Q: What does DFT-r2SCAN give for half-Heusler LiAlSi?
A: The ΔE_f is -0.1 eV/atom.